Computed values

## Ti<sub>3</sub>MoN<sub>2</sub> (titanium molybdenum nitride) (C2/m), (110) surface plane, 11.3 Å film
r²SCAN results
mean distance to the nearest neighbour: 2.018 Å
distance between the film's outermost nuclei: 9.975 Å
shortest distance between two atoms: 1.890 Å

## La-Sc-Pt-Ga compound La<sub>2</sub>ScPt<sub>4</sub>Ga<sub>3</sub> (P-4m2), neutral point defect V<sub>Pt</sub> (site 2 of 3), 30-atom cell
HSE results
density of states within about 0.4 eV of the Fermi level: 0.519 states/eV per atom

## Ca4Ag2ZnGa (R-3m), (11-20) surface, 12.8 Å film
r²SCAN results
mean distance to the nearest neighbour: 3.076 Å
distance between the film's outermost nuclei: 10.60 Å
shortest distance between two atoms: 2.961 Å

## Ba<sub>2</sub>PbRuO<sub>6</sub> (barium lead ruthenium oxide) (I4/m), neutral point defect Pb<sub>Ba</sub>, 30-atom cell
r²SCAN results
mean outward shift of the defect site's first shell of neighbours: -0.002 Å
largest shift of a host atom: 0.387 Å